{"compound": "HCl oxidative addition at Ir(Me-amd)(CO)2 forming IrH(Me-amd)Cl(CO)2 in the gas phase", "system": "Me-amd: N,N'-dimethylacetamidinate", "method": "transition-state theory with Eckart tunneling on ωB97M-V//ωB97X-D3(BJ)", "remark": "this method missed its lab check on rates; may be far slower at low pressure", "base-10 logarithm of the high-pressure-limit probability of reaction per collision at 100 °C": -11.9, "base-10 logarithm of the high-pressure-limit probability of reaction per collision at 200 °C": -10.3, "base-10 logarithm of the high-pressure-limit probability of reaction per collision at 300 °C": -9.3, "base-10 logarithm of the high-pressure-limit probability of reaction per collision at 400 °C": -8.5}
{"compound": "(111) interface with fcc Cu below and fcc Rh above", "system": "layers listed bottom to top, 16:13 commensurate supercell, up to 2.2% strain, close-packed directions misaligned by 14° between successive crystals", "method": "DFT-r2SCAN", "remark": "an idealized interface", "interplanar spacing across the interface between the lower Cu and upper Rh crystals [Å]": 2.24, "min. interfacial d(Cu-Rh) (bottom Cu to top Rh) [Å]": 2.43}